Calculated properties

HSE06 on r2SCAN geometries predicts that an O atom (bonded to 3 In and 1 Zn; 3.58 Å from the defect) at an O vacancy (charge +2; the missing O was bonded to 2 In and 1 Ga; nearest metals In at 2.5 Å, Ga at 2.6 Å, In at 2.6 Å, In at 3.2 Å and In at 3.5 Å) in amorphous phase of In-Ga-Zn-O with 4:1:1 cation stoichiometry (remark: such values missed their lab check; a learned potential made the glass; the sign means little, as η is near 1) has a quadrupole coupling C_Q of ¹⁷O of -0.65 MHz.
r2SCAN with HSE06 band edges gives C-site Cd in Si2CN4 (Aea2, No. 41) (chemical potentials referenced to the elemental phases) (remark: not converged with the cell's size; not checked against measurements) a formation energy with Fermi level in mid gap of 3.70 eV and a most stable charge with Fermi level in mid gap of 0.00 e.
HISS gives O on N's site near the interface of Al2O3 on Al0.25Ga0.75N(0001) (3.6 Å into the Al0.25Ga0.75N from interface 1, the Ga face, (0001), of Al0.25Ga0.75N against Al2O3) (remark: one site in one model; shallow levels aren't counted) a stable charge with the Fermi level at the VBM of Al0.25Ga0.75N of 1 e and a stable charge with the Fermi level at the CBM of Al0.25Ga0.75N of -1 e.
LDA on r2SCAN+rVV10 geometries gives a shorted capacitor of tetragonal (P4mm) PbZr0.5Ti0.5O3 (001) between LaO-ended LaNiO3(001) electrodes (17 cation planes thick, ending in (Zr,Ti)O2, ordered alloy, cubic perovskite LaNiO3 strained to fit the film, abrupt single-domain model) (remark: the same calculation in r2SCAN+rVV10 missed its lab check; the electrode is strained by up to 5.1%; sensitive to spin; carriers spilled into the film in r2SCAN+rVV10, so barriers and fields reflect a pinned band edge, not the interface; includes any change in the interface's bonding) a change in the electron barrier on polarization switching (pointing away from the electrode minus toward it) of 1.68 eV.